Task: estimate the HSE06 at r2SCAN's lattice result for C on O's site next to Si on Hf's site in HfZrO4 (Pc) (polar orthorhombic phase, Hf and Zr in alternate (001) planes, charge -2, at a 4-fold site of O, C1 symmetry) (remark: the structure may be metastable in r2SCAN).
Answer: mean distance from Si to 3 O neighbours (for the defect's Si) 1.689 Å and bond length C-Si (at the defect) 1.815 Å

Task: estimate the HSE06 at r2SCAN's lattice result for a complex of silicon at the yttrium position and zirconium at the yttrium position in cubic yttrium(III) oxide (Ia-3) (defect charge 0, C1 point symmetry).
Answer: mean distance from Si to 3 O neighbours (for the defect's Si) 1.700 Å

Task: estimate the PBEsol at r2SCAN's lattice result for a complex of carbon at the oxygen position and silicon at the zirconium position in monoclinic zirconium oxide (net charge -2, oxygen site of coordination number 4, defect symmetry C1) (remark: the structure may be metastable in r2SCAN).
Answer: mean distance from Si to 3 O neighbours (for the defect's Si) 1.697 Å and bond length C-Si (at the defect) 1.825 Å